According to r2SCAN, an O atom (bonded to 2 In and 2 Zn; 3.12 Å from the defect) at an O vacancy holding one H (charge -1; as H on metal; the missing O was bonded to 2 Ga and 1 Zn; nearest metals Ga at 1.9 Å, Zn at 2.5 Å, Ga at 2.9 Å, Ga at 3.1 Å and In at 3.6 Å) in InGaZnO4 (amorphous) (remark: such values missed their lab check; a learned potential made the glass; metals trap two of the electrons, and in HSE06 such forms are almost never as stable as charge +1; includes a lasting rearrangement of the glass; the sign means little, as η is near 1) has an oxygen-17 quadrupolar coupling C_Q of 2.16 MHz and an electric-field-gradient (EFG) asymmetry η of 0.99.
At the PBEsol on HSE06 geometries level, the oxygen self-interstitial adjacent to a germanium dopant on a silicon site in quartz (silicon(IV) oxide) [P3221] (charge +2, spin 1, about C1 symmetry) (remark: such values missed their lab check; not corrected for spin contamination; values under 150 MHz may be the supercell's) shows an electron spin dipole-dipole part of the fine-structure parameter D of 48163 MHz and a magnitude of the spin-spin contribution to the fine-structure parameter E of 71 MHz.
At the one-shot HSE06 on r2SCAN+rVV10 orbitals and geometries level, a free-standing (110) film of 8 cation layers cut from monoclinic (P21/c) HfO2 (with 4 H2O taken up on each face per 38 Å² cell) (remark: this method missed its lab check; some molecules are loosely bound and turn easily; sensitive to the arrangement of H; the k-mesh can miss a band edge) shows an ionisation energy I from bulk Ev (mean of top and bottom faces) of 7.42 eV.
According to r2SCAN+rVV10//rev-vdW-DF2, cyclo-C(CH2CH3)CH2CH2CH2CH2CH adsorbed on Ru(0001) (remark: the same calculation in rev-vdW-DF2 missed its lab check) has a ΔE_ads (negative for stable adsorption) of -1.93 eV and an energy of formation from CH4(g) and H2(g) of 5.25 eV.
At the ωB97X-D3(BJ) level, gaseous Hf(NCO)4 (name: tetrakis(isocyanato)hafnium) shows a hafnium–nitrogen distance (centre to ligand) of 2.025 angstrom, a smallest nitrogen–hafnium–nitrogen angle of 109 deg and a largest nitrogen–hafnium–nitrogen bond angle of 110 deg.
According to PBEsol ΔSCF on r2SCAN+rVV10 geometries, a Si atom (bonded to F and 3 C) of intact adsorbed SiMe3F on adsorbate-free Si(100) with buckled Si-Si dimers in a p(2×2) arrangement (coverage 0.85 per nm²) (remark: its lab check passed, but had no case like this; at best metastable, as a reacted form is lower; less sure, as electrons probably drifted into a level that the hole pulls down) has a Si 2p3/2 binding energy (referenced to the vacuum level of the adsorbate-free surface, calibrated to one measured line) of 107.17 eV and a silicon 2p3/2 core-electron binding energy shift (ΔCEBE) from the same level in the substrate of 2.83 eV.
At the scalar-relativistic MP2 level, the isolated neutral P–Sc diatomic system (lowest electronic state found, spin-unrestricted) (remark: less sure, as one determinant describes the pair poorly; unlike r2SCAN's) shows a net number of unpaired spins at a separation of 0.3 Å of 4.
According to HSE06, S on O's site in α-Ga2O3 [R-3c] (remark: an unsure finite-size correction; the host's gap may be too narrow) has a (6+/5+) transition level above the valence band of 1.40 eV and a (6+/5+) transition level below the conduction band of 3.24 eV.
According to r2SCAN with a full core hole, an O atom (neighbours In at 2.04 Å (which has 5 O), In at 2.24 Å (5 O), In at 2.26 Å (6 O), In at 2.29 Å (7 O); 2.7 Å from the defect) at an O vacancy (charge 0; the missing O was bonded to 4 In; nearest metals In at 1.6 Å, In at 1.8 Å, In at 2.4 Å, In at 2.5 Å and In at 3.7 Å) in In2O3 (amorphous) (1 eV broadening, energy scale calibrated to ZnO's measured peak) (remark: not checked against measurements; a learned potential made the glass) has an O K-edge XAS peak cross-section (1st of 4 peaks) of 0.99 Mb, an O K-edge absorption cross section at the 2nd of 4 peaks of 0.70 Mb, an O K-edge absorption cross section at the 3rd of 4 peaks of 0.64 Mb and a σ_peak (O K-edge, peak 4 of 4) of 0.44 Mb.
At the rev-vdW-DF2 level, a single Rh atom adsorbed on Rh(111) with 15.9 preadsorbed Si atoms per nm² (1.01 nm² cell) (remark: this method missed its lab check on clean surfaces) shows an E_form relative to bulk Rh of -0.37 eV and a ΔE_ads relative to the clean surface (positive = weaker adsorption) of -1.91 eV.
At the PBEsol level, w-Al0.67Sc0.33N:Y with Y at 8.33% of cation sites ((0001) film at +2% biaxial strain, one quasi-random Al28Sc16Y4N48 cell, single domain) (remark: the same calculation in r2SCAN+rVV10 missed its lab check) shows an effective piezoelectric coefficient d33,f of a clamped film along the film normal of 28.09 pm/V.
According to PBEsol, layer-ordered wurtzite AlN with all dopants in every second basal plane (Mg on 12.5% and Zr on 12.5% of all cation sites) (stress-free, Al36Mg6Zr6N48 cell) (remark: not checked against measurements) has an a of 3.206 angstrom and a cell parameter c of 5.066 angstrom.
According to ωB97M-V without VV10//ωB97X-D3(BJ), gaseous SbOCl2 (name: dichlorooxoantimony) (remark: not checked against measurements) has a static electronic polarizability (αxx + αyy + αzz)/3 of 11.0 Å3.
According to scalar-relativistic LDA, the isolated neutral Se–Ir diatomic system (lowest electronic state found, head-on collision, by centre-of-mass energy) (remark: not checked against measurements) has a distance of closest approach at 300 eV of 0.918 angstrom, a distance of closest approach at 1000 eV of 0.681 angstrom and a distance of closest approach at 3000 eV of 0.504 angstrom.
At the r2SCAN ΔSCF on HSE06 geometries level, an O atom (bonded to 3 Hf at 2.03 to 2.11 Å; 5.2 Å into the amorphous HfO2 from the interface) in a stack of amorphous HfO2 on amorphous SiO2 (remark: atoms' shifts narrowly missed their lab check; one small model of the interface) shows an O 1s binding energy shift relative to the average inside the amorphous HfO2 of 0.34 eV.
According to scalar-relativistic Hartree-Fock, an isolated pair of neutral Mg and Fe atoms (lowest electronic state found, spin-unrestricted) (remark: unlike r2SCAN's) has a net number of unpaired spins at a separation of 0.8 Å of 2, a net number of unpaired spins at a separation of 0.9 Å of 2, a net number of unpaired spins at a separation of 1.2 Å of 4, a net number of unpaired spins at a separation of 1.3 Å of 4, a net number of unpaired spins at a separation of 1.4 Å of 4 and a net number of unpaired spins at a separation of 2 Å of 6.